DFT results

AlAsSiSe (P3m1), +2% axial strain along [11-20] at fixed cross-section by LDA => strain energy 3.268 meV atom⁻¹, uniaxial stress (+ tensile, − compressive) 2.252 GPa
LiLa<sub>2</sub>AuO<sub>2</sub>Te<sub>2</sub> (P-4m2), biaxial ε<sub>∥</sub> = -0.75%, (001) plane by MS-B86bl => strain energy 1.244 meV atom⁻¹, average in-plane stress (σ<sub>xx</sub> + σ<sub>yy</sub>)/2 (tensile > 0) -0.837 GPa
In<sub>3</sub>GaP<sub>3</sub>As (Cm) by HISS => calculated energy band gap 1.59 eV
ordered EuSe<sub>0.5</sub>Te<sub>0.5</sub> (Pmmn) by PBEsol => lowest optical phonon frequency at Γ (imaginary shown as negative) 50.85 1/cm
Ga<sub>5</sub>AlN<sub>4</sub>Sb<sub>2</sub> (Pmm2) by MACE-MPA-0 (machine-learned potential) => cell volume per atom 16.2 Å^3/atom
Sc<sub>2</sub>Zn (I4/mmm), lattice parameters set to Hf<sub>2</sub>Zn values by LDA => DOS near E<sub>F</sub> (about ±0.2 eV) 1.449 states/eV per atom, mean Fermi velocity ⟨v<sub>F</sub>⟩ 1.794 10⁵ m/s
BaPO<sub>3</sub> (R3m) by r²SCAN+D4 => cell volume per atom 24.9 Å^3/atom
CsZnAs (C2/m), at 1 GPa by HSE06 => calculated lowest direct band-gap energy E<sub>dir</sub> 1.822 eV